First-principles data

With ωB97M-V//ωB97X-D3(BJ), we obtain for Br loss from AsF2Br⁺ to give AsF2⁺ in the gas phase (remark: not checked against measurements) a dissociation energy at 0 K of 0.74 eV.

Calculations on the gas-phase dissociation GeCl4(py)⁻ (in loosely held pieces) → GeCl4⁻ + pyridine (py: pyridine) with ωB97M-V//ωB97X-D3(BJ) (remark: not checked against measurements) yield a dissociation energy at 0 K of 0.33 eV.

With ωB97M-V//ωB97X-D3(BJ), we obtain for the gas-phase unimolecular decomposition of the ZrHF cation to ZrH + F⁺ (remark: not checked against measurements; a ground state's spin is unsure) a dissociation energy at 0 K of 17.29 eV.

With ωB97M-V//ωB97X-D3(BJ), we obtain for the gas-phase dissociation CF2Cl2⁻ (much stretched) → CF2Cl⁻ + Cl (remark: not checked against measurements) a dissociation energy at 0 K of 2.05 eV.